Computed values

Compound & Symmetry & Case & Theory & Result \\
\hline
ordered In0.5Al0.5N & P3m1, #156 & (11-20) face, 9.9 Å thick film & HSE06@PBE & ionization energy 6.1 eV \\
TaNb2MoAl12 & Pmmm, #47 & germanium substituting for aluminum (site 6 of 6), Ge doping level: 4.17% & r²SCAN & lattice constant a 3.838 Å; lattice constant b 7.615 Å; lattice constant c 8.467 Å; mean distance from the doped site to its 12 nearest neighbours 2.826 Å; change in volume per atom -0.031 % \\